Formula	Symmetry	Functional	Remark	Result
La2YRh4As3	P-4m2	DFT-r2SCAN	-	DOS at the Fermi level 0.53 per eV per atom
Ni₂CoSe₆	C2/m	r²SCAN+rVV10	-	DOS at the Fermi level 0.29 per eV per atom
Cu2GeF6	P42/mnm	DFT-r2SCAN	-	real part of the dielectric function at 633 nm 2.9; optical dielectric constant (imaginary part, 633 nm) 0.91
Ba2BiOsO6	R-3	DFT-r2SCAN	-	net magnetization 0.00 Bohr magnetons per atom
defect chalcopyrite HgIn₂Te₄	I-4	r²SCAN+rVV10	-	valence-band separation Ev1 − Ev2 0.00 eV
CsH	Cmcm	r²SCAN+rVV10	elastically unstable	elastic constant C44 11.4 GPa; elastic constant C55 11.4 GPa; elastic constant C66 -0.8 GPa
La2PdPt3Sn2	P3m1	DFT-r2SCAN	-	interband part of Im ε(ω) at a photon energy of 0.5 eV 50; interband part of Im ε(ω) at a photon energy of 0.75 eV 28; interband part of Im ε(ω) at a photon energy of 1 eV 18; interband part of Im ε(ω) at a photon energy of 1.25 eV 11; interband part of Im ε(ω) at a photon energy of 1.5 eV 8.6; interband part of Im ε(ω) at a photon energy of 2 eV 7.8
Mg(BC₄N₄)₂·6H₂O	P-1	r²SCAN+rVV10	-	ΔEf -0.49 eV/atom
Sc₂Fe₃Al	R-3m	DFT-r2SCAN	-	mean Bader charge on scandium atoms 1.43 e; mean Bader charge on iron atoms -1.10 e; mean Bader charge on aluminum atoms 0.44 e
AuBi₂	Pa-3	r²SCAN+rVV10	-	elastic shear modulus 19.6 GPa; E-modulus 54.1 GPa; Poisson ratio (ν) 0.38; volumetric mass density 12.3 g cm⁻³; hydrostatic bulk modulus 74.6 GPa; universal anisotropy index A^U 0.22
Sc₂Cu₂Si₃	Cmcm	DFT-r2SCAN	-	interband part of Im ε(ω) at a photon energy of 0.5 eV 33; interband part of Im ε(ω) at a photon energy of 0.75 eV 27; interband part of Im ε(ω) at a photon energy of 1 eV 25; interband part of Im ε(ω) at a photon energy of 1.25 eV 28; interband part of Im ε(ω) at a photon energy of 1.5 eV 24; interband part of Im ε(ω) at a photon energy of 2 eV 23
ScZr₂NbZn₈	R3m	DFT-r2SCAN	-	magnitude of e²qQ/h at the Nb site 25.1 MHz; highest zero-field quadrupole resonance frequency of the Nb nuclei 4.18 MHz
Ba₃InGe	Fmmm	DFT-r2SCAN	-	DOS at the Fermi level 0.57 per eV per atom
HfP2S8	P-4n2	r²SCAN+rVV10	-	conduction-band effective mass parallel to the ab plane 8.2 mₑ; effective electron mass in the c direction 0.96 mₑ
Ba₂MnSnO₆	Fm-3m	r²SCAN+U	-	ratio of bulk modulus to shear modulus 1.47; longitudinal speed of sound 6.67 km s⁻¹; transverse speed of sound 3.98 km s⁻¹; vm 4.40 km s⁻¹; Debye characteristic temperature 558 K; minimal lattice thermal conductivity (k_min) 1.5 W/m-K
ZrW₄O₁₂	I4/mmm	r²SCAN+U	-	zirconium electric field gradient (Vzz) -1.95 ×10²¹ V/m²; Zr-site field-gradient asymmetry parameter 0.00; magnitude of e²qQ/h at the Zr site 8.32 MHz; highest zero-field quadrupole resonance frequency of the Zr nuclei 2.50 MHz; tungsten electric field gradient (Vzz) -18.1 ×10²¹ V/m²; W-site field-gradient asymmetry parameter 0.10